formula	space group	case	method	remark	result
3C-SiC	F-43m	Be on Si's site, charge -2, no free-carrier scattering, 1e20 defects/cm³	r2SCAN + T-matrix and Boltzmann transport	this method missed its lab check on dopants that give free carriers; the defect's scattering is probably a little low; the change in the bonds probably reaches beyond the atoms calculated	lattice thermal conductivity (T = 300 K, boundary mean free path Λb = 20 nm) 33.7 W/(m K); lattice thermal conductivity (T = 300 K, boundary mean free path Λb = 100 nm) 90.2 W/(m K); lattice thermal conductivity (T = 300 K, boundary mean free path Λb = 1000 nm) 204 W/(m K)
diamond-cubic Ge	Fd-3m	Hf on Ge's site, neutral, Hf relaxed off the site, like an interstitial beside a vacancy, 1e20 defects/cm³	r2SCAN + T-matrix and Boltzmann transport	this method missed its lab check; rough, as its electronic state depends on the k-points	κ_lat at room temperature with the defects modeled as pure mass disorder 42.0 W/(m K); lattice thermal conductivity at room temperature with defect scattering from force-constant changes only 17.3 W/(m K)
tetragonal rutile SnO2	-	Er-for-Sn substitution, charge state -1, free-carrier scattering neglected, defect concentration 1 × 10²⁰ cm⁻³, directionally averaged	PBEsol (partly with r2SCAN force constants) + T-matrix and Boltzmann transport	the same calculation in r2SCAN missed its lab check on dopants that give free carriers	κ_lat at room temperature with the defects modeled as pure mass disorder 36.0 W/(m K)
β-Si3N4	-	Ti-for-Si substitution, direction-averaged, at a neutral defect density of 1e20 cm^-3	PBEsol (partly with r2SCAN force constants) + T-matrix and Boltzmann transport	the same calculation in r2SCAN missed its lab check; this method makes the pure crystal's conductivity far too high	κ_lat at room temperature with the defects modeled as pure mass disorder 138 W/(m K); lattice thermal conductivity at room temperature with defect scattering from force-constant changes only 104 W/(m K)